Calculated properties

Within r2SCAN with hybrid band edges, a-Hf0.8Sm0.2O1.9 on GaN (remark: a learned potential made the glass; 4f levels left out) is found to have a valence band offset (hole barrier) of 1.26 eV.